Within SevenNet-l3i5 (machine-learned potential), spinel MgGa2O4 (Fd-3m) is found to have a formation energy per atom of -2.13 eV per atom.